Calculations on a complex of substitutional Ga and substitutional Ga (Ga_Si–Ga_Si) in Si (charge -1, spin 1/2, about D3d symmetry, nucleus: Si with 4 Si at 2.36 Å, 4.39 Å from the atom with the most spin, mean of 6 alike) with DFT-HSE06 (remark: the isotropic part lacks core polarization) yield a ²⁹Si A-tensor principal component of least magnitude of 1.52 MHz, an intermediate-magnitude principal value of the ²⁹Si hyperfine tensor of 1.97 MHz and a silicon-29 hyperfine interaction along the principal axis of strongest coupling of 2.21 MHz.